First-principles data

compound, system, theory, remark, result
carbon-doped oxide (SiCOH) with two CH3 for every three Si (amorphous Si₂₇C₁₈O₄₅H₅₄ model), "reaction Si-O + HCl → Si-Cl + H-O of one molecule with one Si-O bond, lowest value found among bonds of this type", r2SCAN+rVV10, "barely checked against measurements; the glass is a bond-switching model; probably about 0.2 eV too low, to judge by coupled cluster on molecules", transition-state energy (relative to the free gas and the empty glass) 0.74 eV
gaseous Ti(SH)2, name: bis(sulfanyl)titanium, CCSD(T)//ωB97X-D3(BJ), not checked against measurements; a ground state's spin is unsure, adiabatic electron affinity 1.42 eV
A-type lanthanum oxide, "V_La center, total spin moment of 0 μB in the -1 charge state and 1 μB in the -2 charge state, with a metastable structure in the -2 charge state", DD-r2SCAN, a lower electronic state was found; one charge is never the lowest (negative U); the host also self-traps holes; such values missed their lab check, vertical photoionization energy (hole release from charge -1) 5.96 eV
"methylated amorphous SiO2 (a model of SiOCH), with 2.8 Si-CH3 and 1.4 OH per nm²", "HfCl4 adsorbed on a full inhibitor layer of bis(dimethylamino)dimethylsilane (bound by SiMe2(NMe2)2 + H* → SiC4H12N* + C2H7N; 0.7 per nm²), 1.45 nm² cell", rev-vdW-DF2//r2SCAN+rVV10, not checked against measurements; one patch of a glass that a learned potential made; the slab may have a lower form, molecular adsorption energy (negative if bound) -0.42 eV
unsupported (001) slab of rutile TiO₂ (space group P42/mnm) containing 10 cation layers, "2×2 supercell, 2 NH₃ adsorbed on each surface per 84 Å² cell", r2SCAN+rVV10, not checked against measurements; sensitive to the arrangement of H; the k-mesh can miss a band edge, "electron affinity (from the bulk band edge, mean of both faces) 3.15 eV"
amorphous InGaZnO4 of low density (5.53 g/cm³), "Ga atom (bonded to 4 O; 3.37 Å from the defect) at an O vacancy holding one H (charge -1; as H on metal; the missing O was bonded to 1 In and 2 Zn; nearest metals Zn at 1.2 Å, In at 1.9 Å, Zn at 2.1 Å, Ga at 3.1 Å and Zn at 3.7 Å)", r²SCAN, "not checked against measurements; a learned potential made the glass; metals trap two of the electrons, and in HSE06 such forms are almost never as stable as charge +1; includes a lasting rearrangement of the glass; without the cell's charged background, about 0.2 eV higher per unit of positive charge; with the core hole its sign may differ", initial-state Ga 1s binding-energy shift (relative to its element's mean in the defect-free film) -0.18 eV; initial-state Ga 1s binding-energy shift (relative to the same atom without the defect) -0.04 eV
Si-Si cleavage reaction between F⁻(aq) and the Si(SiH₃)₂(OH)-SiH₃ cluster model of silicon, "microsolvated by 6 extra waters, 1 mol/L etchant, associative route", r2SCAN-D4/SMD//B3LYP-D4, this method missed its lab check, "Gibbs energy of the reactant complex relative to the separated reactants (25 °C) 7.9 kJ/mol; Gibbs energy of the first transition state relative to the separated reactants (Si-F forms, 25 °C) 45.3 kJ/mol; Gibbs energy of the first intermediate relative to the separated reactants (adduct, 25 °C) 28.0 kJ/mol; Gibbs energy of the second intermediate relative to the separated reactants (with the bond broken and a new group on the center, 25 °C) 52.1 kJ/mol; Gibbs energy of the product complex relative to the separated reactants (25 °C) -63.3 kJ/mol"
Sc in place of one Ru atom 4.3 Å below the Al-terminated RuAl(100) surface, -, RPBE on rescaled rev-vdW-DF2 geometries, the same calculation in rev-vdW-DF2 missed its lab check on pure metals, "substitution energy (Sc taken from solid Sc, Ru returned to solid Ru) 0.30 eV"